formula  symmetry  functional  static relative permittivity
SrS2O6  R3  r2SCAN and r2SCAN+rVV10  3.7
MgBeO$_2$  Pna2$_1$  r2SCAN  7.2
BaSrMg$_2$F$_8$  I-4  r2SCAN  9.9
ZnSnF$_6$  R-3  r2SCAN  5.9